Relaxed structures from a DFT study of one Zr atom on free-standing monolayer 1H-MoSe2 with a vacancy of one Mo and all its six Se neighbours

They can include metastable forms and reference structures, such as a clean host or a free molecule. Learned potentials proposed many of the starting structures, and made any amorphous part.

A slab (Mo26Se48Zr), relaxed in r2SCAN+rVV10:
75
Lattice="14.8664 8.5831 0 -14.8664 8.5831 0 0 0 17" pbc="T T F"
Se -8.187 4.741 6.823
Se -4.843 4.678 6.825
Se 4.825 4.679 6.825
Se 8.167 4.741 6.822
Se -1.571 4.77 6.792
Se 1.553 4.77 6.793
Se -9.978 7.58 6.794
Se -6.613 7.612 6.838
Se 6.594 7.612 6.837
Se 9.958 7.579 6.793
Se -3.282 7.67 6.838
Se -0.009 7.741 6.823
Se 3.263 7.671 6.838
Se -8.422 10.459 6.824
Se -4.999 10.525 6.837
Se 4.98 10.526 6.838
Se 8.404 10.459 6.825
Se -1.626 10.672 6.828
Se 1.607 10.673 6.828
Se -3.348 13.455 6.789
Se 3.329 13.456 6.79
Se -2.66 1.546 6.959
Se 2.645 1.549 6.961
Se -0.01 14.144 6.956
Mo -4.735 2.746 8.424
Mo 4.719 2.747 8.423
Mo -0.01 11.736 8.427
Mo -1.165 3.016 8.52
Mo 1.146 3.016 8.522
Mo -9.842 5.697 8.498
Mo -6.541 5.671 8.482
Mo -3.259 5.719 8.477
Mo 3.241 5.72 8.477
Mo 6.522 5.672 8.482
Mo 9.823 5.696 8.498
Mo -0.009 5.828 8.498
Mo -11.697 8.102 8.525
Mo 11.676 8.101 8.524
Mo -8.313 8.568 8.478
Mo -4.964 8.602 8.477
Mo 4.946 8.603 8.477
Mo 8.294 8.567 8.478
Zr 14.854 8.583 8.546
Mo -1.637 8.703 8.482
Mo 1.618 8.703 8.482
Mo -6.715 11.434 8.482
Mo 6.696 11.434 8.482
Mo -3.322 11.521 8.478
Mo 3.303 11.521 8.478
Mo -2.037 14.678 8.519
Mo 2.016 14.679 8.519
Se -4.842 4.652 10.095
Se 4.824 4.652 10.094
Se -6.611 7.616 10.119
Se 6.592 7.616 10.119
Se -3.286 7.67 10.119
Se 3.268 7.67 10.119
Se -8.446 10.472 10.095
Se -4.996 10.522 10.119
Se 4.977 10.522 10.119
Se 8.428 10.472 10.095
Se -1.605 10.686 10.095
Se 1.586 10.686 10.095
Se -1.912 1.113 10.171
Se 1.885 1.11 10.172
Se -8.176 4.735 10.152
Se 8.157 4.735 10.151
Se -1.59 4.777 10.208
Se 1.571 4.777 10.209
Se -9.961 7.59 10.211
Se 9.941 7.589 10.211
Se -0.009 7.753 10.151
Se -3.345 13.436 10.211
Se 3.325 13.437 10.21
Se -0.01 14.955 10.168

A slab (Mo26Se48Zr), relaxed in r2SCAN+rVV10:
75
Lattice="14.8664 8.5831 0 -14.8664 8.5831 0 0 0 17" pbc="T T F"
Se -1.577 4.846 6.541
Se 1.573 4.848 6.541
Se -10.008 7.537 6.649
Se 10.003 7.537 6.649
Se -0.002 7.753 6.649
Se -3.342 13.399 6.634
Se 3.336 13.399 6.634
Se -4.867 4.667 6.68
Se 4.862 4.667 6.68
Se -6.639 7.589 6.689
Se 6.633 7.589 6.689
Se -3.308 7.662 6.672
Se 3.303 7.663 6.672
Se -11.955 10.197 6.726
Se 11.949 10.198 6.727
Se -8.433 10.44 6.704
Se 8.427 10.441 6.704
Se -5.014 10.493 6.685
Se 5.009 10.494 6.685
Se -1.632 10.628 6.678
Se 1.627 10.628 6.678
Se -6.686 13.292 6.68
Se 6.681 13.292 6.681
Se -0.002 13.789 6.723
Mo -1.29 3.003 8.18
Mo 1.287 3.004 8.18
Mo -4.709 2.763 8.313
Mo 4.704 2.762 8.314
Mo -6.545 5.659 8.338
Mo -3.255 5.706 8.296
Mo 3.25 5.708 8.296
Mo 6.54 5.659 8.337
Mo -0.002 5.812 8.279
Mo -11.728 8.129 8.342
Mo 11.722 8.128 8.342
Mo -8.343 8.527 8.331
Mo 8.338 8.526 8.33
Mo -4.986 8.578 8.33
Mo 4.981 8.579 8.33
Mo -1.647 8.674 8.315
Mo 1.642 8.674 8.316
Mo -6.714 11.399 8.339
Mo 6.709 11.4 8.34
Mo -3.334 11.477 8.326
Mo 3.329 11.478 8.326
Mo -0.003 11.654 8.323
Mo -5.008 14.246 8.337
Mo 5.003 14.246 8.338
Mo -1.924 14.533 8.318
Mo 1.918 14.534 8.318
Se -0.003 13.801 9.923
Se -2.544 1.532 9.972
Se 2.546 1.535 9.971
Se -4.84 4.674 9.958
Se 4.835 4.674 9.957
Se -1.571 4.758 9.981
Se 1.567 4.76 9.981
Se -10.009 7.55 10.014
Se 10.003 7.549 10.014
Se -6.635 7.595 9.978
Se -3.293 7.644 9.955
Se 3.288 7.645 9.955
Se 6.63 7.595 9.977
Se -0.003 7.72 9.964
Se -8.449 10.443 9.955
Se 8.445 10.443 9.955
Se -5.003 10.49 9.978
Se 4.998 10.491 9.979
Se -1.629 10.616 9.966
Se 1.624 10.617 9.966
Se -6.687 13.293 9.996
Se 6.681 13.293 9.997
Se -3.325 13.399 10.016
Se 3.319 13.4 10.016
Zr 0.001 2.527 10.459

A slab (Mo26Se48Zr), relaxed in r2SCAN+rVV10:
75
Lattice="14.8664 8.5831 0 -14.8664 8.5831 0 0 0 17" pbc="T T F"
Se -1.641 4.64 6.824
Se -4.919 4.744 6.828
Se 1.537 4.746 6.837
Se 4.807 4.713 6.844
Se -8.204 4.761 6.832
Se 8.154 4.783 6.833
Se -9.976 7.593 6.808
Se 9.995 7.687 6.809
Se 13.296 9.439 6.771
Se -8.413 10.489 6.83
Se 8.314 10.503 6.826
Se 3.369 13.437 6.76
Se -3.404 13.452 6.77
Se 6.581 7.648 6.859
Se -6.64 7.652 6.852
Se -3.299 7.671 6.864
Se -0.046 7.71 6.855
Se 3.228 7.695 6.859
Se -5.016 10.539 6.853
Se 4.935 10.536 6.855
Se -1.627 10.717 6.885
Se 1.556 10.712 6.881
Se -0.005 14.277 6.924
Se -12.116 10.158 6.998
Mo 4.742 2.763 8.432
Mo -1.056 2.796 8.462
Mo -4.966 2.881 8.5
Mo -9.835 5.701 8.509
Mo -6.582 5.719 8.5
Mo -3.318 5.694 8.493
Mo 3.215 5.745 8.499
Mo 6.509 5.705 8.495
Mo -0.063 5.758 8.509
Mo 9.816 5.758 8.493
Mo 11.831 8.076 8.478
Mo -8.325 8.6 8.497
Mo -4.988 8.617 8.497
Mo 4.92 8.623 8.499
Mo 8.279 8.639 8.493
Mo -1.661 8.712 8.503
Mo 1.582 8.712 8.504
Mo -6.724 11.465 8.496
Mo -3.362 11.542 8.5
Mo 3.287 11.539 8.503
Mo 6.644 11.455 8.501
Mo -0.025 11.841 8.505
Mo -2.063 14.578 8.51
Mo 2.075 14.595 8.492
Mo 1.186 2.941 8.57
Mo -11.673 8.082 8.559
Zr 0.042 16.902 8.563
Se -1.65 4.616 10.144
Se 4.811 4.677 10.107
Se 6.586 7.645 10.13
Se -6.638 7.657 10.145
Se -3.302 7.664 10.13
Se 3.235 7.691 10.143
Se -8.444 10.504 10.12
Se -5.022 10.537 10.141
Se 4.938 10.534 10.147
Se -1.63 10.716 10.12
Se 1.559 10.709 10.128
Se 0.006 14.267 10.093
Se -4.914 4.744 10.167
Se -8.197 4.756 10.175
Se 1.543 4.768 10.222
Se 8.156 4.786 10.154
Se -9.95 7.593 10.235
Se -0.049 7.715 10.156
Se 10.003 7.69 10.161
Se 13.123 9.544 10.189
Se -12.981 9.6 10.212
Se 8.316 10.496 10.17
Se -3.418 13.449 10.234
Se 3.358 13.437 10.24

A slab (Mo26Se48Zr), relaxed in r2SCAN+rVV10:
75
Lattice="14.8664 8.5831 0 -14.8664 8.5831 0 0 0 17" pbc="T T F"
Se 1.539 0.941 6.793
Se 1.645 4.667 6.823
Se -8.169 4.777 6.85
Se -1.526 4.843 6.762
Se 4.924 4.752 6.82
Se 9.965 7.545 6.76
Se -10.086 7.706 6.846
Se 0.055 7.738 6.841
Se -8.327 10.484 6.831
Se -4.949 10.512 6.847
Se -6.663 13.316 6.83
Se -3.349 13.41 6.79
Se 3.372 13.444 6.798
Se -2.511 1.454 6.918
Se -4.781 4.656 6.882
Se -6.607 7.623 6.87
Se 6.658 7.642 6.856
Se -3.246 7.689 6.859
Se 3.317 7.665 6.869
Se 5.051 10.528 6.854
Se 8.5 10.473 6.874
Se -1.578 10.668 6.859
Se 1.65 10.689 6.872
Se -0.032 13.985 6.888
Zr -0.343 0.221 8.499
Mo -4.605 2.704 8.5
Mo 1.06 2.893 8.5
Mo 4.97 2.911 8.5
Mo -1.241 3.119 8.5
Mo -6.504 5.68 8.5
Mo -3.201 5.747 8.5
Mo 3.33 5.691 8.5
Mo 6.587 5.706 8.5
Mo 9.839 5.68 8.5
Mo -9.86 5.766 8.5
Mo 0.068 5.806 8.5
Mo -11.986 8.055 8.5
Mo 11.616 8.057 8.5
Mo -8.316 8.624 8.5
Mo -4.938 8.611 8.5
Mo 5.007 8.609 8.5
Mo 8.361 8.562 8.5
Mo -1.586 8.704 8.5
Mo 1.67 8.71 8.5
Mo -6.645 11.431 8.5
Mo 6.755 11.447 8.5
Mo -3.298 11.5 8.5
Mo 3.381 11.517 8.5
Mo 0.009 11.762 8.5
Mo -2.015 14.573 8.5
Mo 1.937 14.567 8.5
Se -2.509 1.453 10.081
Se -4.781 4.657 10.118
Se -8.169 4.777 10.15
Se -6.607 7.623 10.13
Se 6.658 7.642 10.145
Se -3.246 7.689 10.141
Se 3.317 7.665 10.131
Se 5.051 10.528 10.146
Se 8.5 10.473 10.126
Se -1.578 10.668 10.142
Se 1.65 10.689 10.128
Se -0.032 13.985 10.112
Se 1.538 0.941 10.207
Se 1.645 4.667 10.177
Se -1.526 4.843 10.238
Se 4.924 4.752 10.18
Se 9.965 7.545 10.24
Se -10.086 7.706 10.154
Se 0.055 7.738 10.159
Se -8.327 10.483 10.169
Se -4.949 10.511 10.153
Se -6.663 13.316 10.17
Se -3.349 13.41 10.211
Se 3.372 13.444 10.202

A slab (Mo26Se48Zr), relaxed in r2SCAN+rVV10:
75
Lattice="14.8664 8.5831 0 -14.8664 8.5831 0 0 0 17" pbc="T T F"
Se -1.636 4.588 6.846
Se -8.206 4.747 6.83
Se -4.92 4.722 6.831
Se 1.532 4.792 6.798
Se 8.133 4.772 6.841
Se -9.944 7.57 6.79
Se -6.634 7.634 6.847
Se 9.998 7.684 6.823
Se 13.278 9.455 6.793
Se 8.284 10.481 6.82
Se -3.436 13.433 6.763
Se 3.345 13.45 6.759
Se 4.78 4.678 6.872
Se -3.304 7.643 6.87
Se 6.565 7.633 6.869
Se -0.058 7.713 6.85
Se 3.218 7.703 6.854
Se -12.101 10.155 6.888
Se -8.455 10.475 6.859
Se -5.041 10.52 6.859
Se 4.913 10.538 6.856
Se -1.647 10.707 6.882
Se 1.541 10.717 6.874
Se -0.009 14.276 6.918
Mo 4.671 2.72 8.5
Mo -0.988 2.768 8.5
Mo 1.277 2.987 8.5
Mo -9.843 5.691 8.5
Mo -6.582 5.706 8.5
Mo -3.316 5.662 8.5
Mo 6.483 5.685 8.5
Mo 9.8 5.749 8.5
Mo -0.069 5.754 8.5
Mo 3.197 5.762 8.5
Mo -11.617 8.144 8.5
Mo 11.827 8.064 8.5
Mo -8.315 8.57 8.5
Mo -4.993 8.594 8.5
Mo 4.901 8.625 8.5
Mo 8.268 8.632 8.5
Mo -1.672 8.703 8.5
Mo 1.57 8.72 8.5
Mo 6.626 11.445 8.5
Mo 9.855 11.441 8.5
Mo -6.75 11.451 8.5
Mo -3.382 11.53 8.5
Mo 3.265 11.553 8.5
Mo -0.044 11.836 8.5
Mo -2.085 14.543 8.5
Mo 2.076 14.625 8.5
Zr -0.024 16.77 8.5
Se 4.78 4.678 10.129
Se -3.303 7.643 10.13
Se 6.565 7.633 10.131
Se 3.218 7.703 10.146
Se -12.101 10.155 10.112
Se -8.455 10.475 10.141
Se -5.041 10.521 10.141
Se 4.913 10.538 10.144
Se -1.647 10.707 10.118
Se 1.541 10.717 10.126
Se -0.009 14.277 10.081
Se -1.636 4.588 10.154
Se -8.206 4.747 10.17
Se -4.921 4.722 10.169
Se 1.532 4.792 10.202
Se 8.133 4.772 10.159
Se -9.944 7.57 10.211
Se -6.634 7.634 10.153
Se -0.058 7.713 10.15
Se 9.998 7.684 10.177
Se 13.278 9.454 10.207
Se 8.284 10.481 10.181
Se -3.436 13.433 10.238
Se 3.345 13.45 10.241

A slab (Mo26Se48Zr), relaxed in r2SCAN+rVV10:
75
Lattice="14.8664 8.5831 0 -14.8664 8.5831 0 0 0 17" pbc="T T F"
Se -2.941 1.697 6.833
Se 2.94 1.698 6.833
Se -8.249 4.762 6.847
Se 8.247 4.762 6.847
Se -0.001 7.643 6.847
Se -0.001 13.772 6.833
Se -1.583 4.63 6.862
Se 1.582 4.63 6.862
Se -4.885 4.69 6.856
Se 4.883 4.69 6.855
Se -10.067 7.639 6.862
Se -6.626 7.612 6.857
Se -3.281 7.623 6.857
Se 3.279 7.623 6.857
Se 6.624 7.612 6.857
Se 10.065 7.639 6.862
Se -8.364 10.468 6.855
Se -4.963 10.515 6.857
Se 4.961 10.515 6.857
Se 8.362 10.468 6.856
Se -1.621 10.592 6.855
Se 1.619 10.592 6.855
Se -3.219 13.481 6.862
Se 3.217 13.481 6.862
Zr -0.001 0.001 8.5
Mo -1.334 2.707 8.5
Mo 1.333 2.707 8.5
Mo -4.795 2.768 8.5
Mo 4.794 2.768 8.5
Mo -9.932 5.734 8.501
Mo -6.578 5.678 8.5
Mo -3.263 5.677 8.5
Mo -0.001 5.699 8.5
Mo 3.261 5.677 8.5
Mo 6.576 5.679 8.5
Mo 9.93 5.734 8.5
Mo -11.857 8.384 8.5
Mo 11.855 8.384 8.5
Mo -8.32 8.571 8.5
Mo -4.956 8.583 8.5
Mo -1.63 8.631 8.5
Mo 1.628 8.631 8.5
Mo 4.955 8.583 8.5
Mo 8.318 8.57 8.5
Mo -6.661 11.441 8.5
Mo 6.659 11.441 8.5
Mo -3.286 11.503 8.5
Mo 3.284 11.503 8.5
Mo -0.001 11.63 8.5
Mo -1.679 14.659 8.5
Mo 1.677 14.659 8.501
Se -1.583 4.63 10.138
Se 1.581 4.63 10.138
Se -4.884 4.69 10.145
Se 4.883 4.69 10.145
Se -10.067 7.639 10.139
Se -6.626 7.612 10.144
Se -3.28 7.623 10.143
Se 3.279 7.623 10.143
Se 6.624 7.612 10.143
Se 10.065 7.639 10.138
Se -8.364 10.468 10.145
Se -4.963 10.515 10.143
Se 4.961 10.515 10.143
Se 8.362 10.468 10.145
Se -1.621 10.592 10.145
Se 1.619 10.592 10.145
Se -3.219 13.481 10.138
Se 3.217 13.481 10.139
Se -2.94 1.697 10.167
Se 2.939 1.698 10.167
Se -8.249 4.762 10.154
Se 8.247 4.762 10.154
Se -0.001 7.643 10.153
Se -0.001 13.772 10.167

A slab (Mo26Se48Zr), relaxed in r2SCAN+rVV10:
75
Lattice="14.8664 8.5831 0 -14.8664 8.5831 0 0 0 17" pbc="T T F"
Se -1.593 4.636 6.727
Se 1.576 4.635 6.727
Se -4.931 4.72 6.71
Se 4.916 4.722 6.707
Se -8.282 4.782 6.734
Se 8.266 4.782 6.731
Se -10.073 7.645 6.731
Se -6.642 7.629 6.736
Se -3.295 7.614 6.734
Se -0.008 7.618 6.731
Se 3.279 7.614 6.735
Se 6.625 7.631 6.734
Se 10.055 7.646 6.726
Se -8.328 10.493 6.708
Se -4.954 10.52 6.734
Se -1.631 10.549 6.707
Se 1.616 10.55 6.708
Se 4.939 10.521 6.736
Se 8.313 10.494 6.71
Se -3.225 13.485 6.727
Se 3.21 13.485 6.731
Se -2.965 1.713 6.784
Se 2.952 1.713 6.79
Se -0.007 13.754 6.79
Mo -4.866 2.81 8.322
Mo 4.854 2.812 8.319
Mo -0.008 11.558 8.32
Mo -1.252 2.693 8.367
Mo 1.236 2.692 8.369
Mo -9.954 5.747 8.391
Mo -6.609 5.699 8.384
Mo -3.296 5.661 8.366
Mo -0.007 5.687 8.386
Mo 3.281 5.66 8.366
Mo 6.593 5.7 8.382
Mo 9.938 5.747 8.386
Mo -11.926 8.322 8.372
Mo 11.908 8.322 8.367
Mo -8.333 8.609 8.368
Mo -4.963 8.588 8.378
Mo -1.639 8.607 8.382
Mo 1.623 8.607 8.382
Mo 4.948 8.588 8.379
Mo 8.316 8.608 8.366
Mo -6.642 11.458 8.382
Mo -3.261 11.496 8.365
Mo 3.245 11.496 8.368
Mo 6.627 11.458 8.384
Mo -1.714 14.751 8.369
Mo 1.697 14.751 8.372
Zr -0.012 0.007 9.276
Se -1.617 4.59 9.995
Se 1.601 4.589 9.995
Se -4.916 4.69 10.008
Se 4.901 4.691 10.006
Se -8.283 4.783 10.041
Se 8.268 4.783 10.037
Se -6.65 7.64 10.018
Se -3.298 7.602 10.017
Se -0.008 7.615 10.038
Se 3.282 7.601 10.016
Se 6.635 7.639 10.017
Se -10.1 7.69 9.998
Se 10.084 7.689 9.994
Se -8.362 10.498 10.007
Se -4.941 10.524 10.016
Se 4.925 10.523 10.018
Se 8.347 10.496 10.008
Se -1.611 10.577 10.006
Se 1.595 10.577 10.007
Se -3.173 13.486 9.995
Se 3.157 13.486 9.998
Se -2.216 1.28 10.286
Se 2.188 1.275 10.293
Se -0.01 14.634 10.293

A slab (Mo26Se48Zr, net moment 2 μB), relaxed in r2SCAN+rVV10:
75
Lattice="14.8664 8.5831 0 -14.8664 8.5831 0 0 0 17" pbc="T T F"
Se 1.555 4.861 6.724
Se -4.917 4.731 6.801
Se -1.579 4.688 6.828
Se 8.138 4.699 6.841
Se -9.902 7.528 6.767
Se -6.616 7.605 6.85
Se 6.57 7.584 6.846
Se 9.958 7.567 6.809
Se -0.035 7.717 6.847
Se 3.264 7.654 6.842
Se 8.301 10.438 6.805
Se 4.914 10.507 6.849
Se 6.662 13.289 6.828
Se -3.403 13.377 6.757
Se 3.297 13.428 6.761
Se 4.809 4.63 6.865
Se -3.298 7.606 6.86
Se -12.172 10.11 6.924
Se -8.444 10.427 6.875
Se -5.002 10.483 6.873
Se -1.631 10.61 6.912
Se 1.575 10.6 6.886
Se -0.053 15.499 6.984
Se 11.905 10.275 7.219
Mo -4.894 2.824 8.38
Mo -2.071 14.586 8.374
Mo 2.049 14.704 8.403
Zr 0.649 0.377 8.497
Mo 4.683 2.704 8.5
Mo 1.289 3.169 8.458
Mo -3.284 5.648 8.491
Mo 6.499 5.646 8.492
Mo -6.571 5.672 8.491
Mo 3.229 5.721 8.487
Mo 9.81 5.666 8.498
Mo -0.02 5.81 8.505
Mo -11.479 8.117 8.542
Mo -8.298 8.521 8.513
Mo 8.28 8.53 8.476
Mo -4.966 8.555 8.507
Mo -1.68 8.633 8.515
Mo 1.626 8.641 8.509
Mo 4.925 8.589 8.492
Mo -6.729 11.39 8.506
Mo 6.637 11.396 8.484
Mo -3.34 11.492 8.522
Mo 3.249 11.5 8.509
Mo 5.021 14.245 8.495
Mo -1.108 3.007 8.595
Mo 11.596 8.08 8.615
Mo -0.002 11.516 8.62
Se -0.017 13.755 9.774
Se 13.396 9.37 10.014
Se 2.669 1.571 10.076
Se -4.9 4.648 10.113
Se 4.808 4.642 10.124
Se 3.277 7.636 10.15
Se 6.577 7.595 10.126
Se -8.452 10.435 10.135
Se 8.373 10.449 10.088
Se 4.938 10.509 10.138
Se -1.591 4.725 10.238
Se 8.139 4.701 10.156
Se 1.568 4.829 10.234
Se 9.884 7.532 10.238
Se -6.606 7.584 10.157
Se -3.311 7.586 10.151
Se -0.028 7.709 10.172
Se -5.014 10.484 10.152
Se 1.639 10.543 10.199
Se -1.678 10.554 10.194
Se 6.665 13.278 10.152
Se -3.333 13.429 10.185
Se 3.269 13.457 10.172
Se -9.88 7.501 10.276

A slab (Mo26Se48, net moment 2 μB), relaxed in r2SCAN+rVV10:
74
Lattice="14.8664 8.5831 0 -14.8664 8.5831 0 0 0 17" pbc="T T F"
Se -4.918 4.66 6.838
Se -1.628 4.683 6.797
Se 1.575 4.663 6.791
Se 4.89 4.657 6.829
Se -10.062 7.559 6.784
Se -6.648 7.592 6.831
Se -3.314 7.595 6.835
Se -0.02 7.612 6.844
Se 3.277 7.569 6.834
Se 6.61 7.578 6.825
Se 9.992 7.575 6.808
Se -8.349 10.429 6.82
Se 8.33 10.432 6.838
Se -6.62 13.3 6.819
Se 6.603 13.296 6.819
Se 3.19 13.365 6.789
Se -3.144 13.469 6.819
Se -11.887 10.281 6.898
Se 11.883 10.251 6.907
Se -4.921 10.504 6.852
Se -1.609 10.544 6.879
Se 1.603 10.522 6.872
Se 4.923 10.462 6.854
Se 0.321 16.405 8.391
Mo -1.394 2.911 8.493
Mo 1.33 2.885 8.474
Mo 3.243 5.63 8.475
Mo -6.602 5.659 8.47
Mo -3.29 5.661 8.482
Mo -0.021 5.67 8.483
Mo 6.572 5.653 8.469
Mo -11.751 8.187 8.473
Mo 11.649 8.229 8.52
Mo -8.367 8.522 8.466
Mo 4.945 8.523 8.483
Mo 8.287 8.525 8.484
Mo -4.973 8.56 8.48
Mo -1.674 8.576 8.496
Mo 1.643 8.56 8.493
Mo -10.034 11.32 8.465
Mo 10.023 11.327 8.485
Mo -6.652 11.396 8.471
Mo 3.255 11.449 8.514
Mo 6.63 11.394 8.479
Mo -3.244 11.501 8.512
Mo -4.938 14.272 8.471
Mo 4.912 14.255 8.467
Mo 1.897 14.478 8.521
Mo -1.873 14.686 8.518
Mo 0.006 11.433 8.594
Se -0.019 13.563 9.935
Se -11.899 10.279 10.039
Se 4.894 4.649 10.109
Se -4.928 4.667 10.118
Se -10.054 7.567 10.149
Se -6.659 7.59 10.111
Se -3.33 7.586 10.136
Se -0.017 7.599 10.138
Se 3.287 7.552 10.132
Se 6.608 7.566 10.129
Se 11.861 10.275 10.086
Se -8.356 10.427 10.113
Se 8.327 10.435 10.124
Se -4.957 10.494 10.122
Se 4.954 10.451 10.13
Se -6.628 13.3 10.119
Se 6.605 13.308 10.123
Se -1.63 4.692 10.176
Se 1.581 4.656 10.161
Se 9.953 7.558 10.178
Se -1.658 10.489 10.189
Se 1.642 10.462 10.189
Se 3.271 13.382 10.216
Se -3.238 13.479 10.183
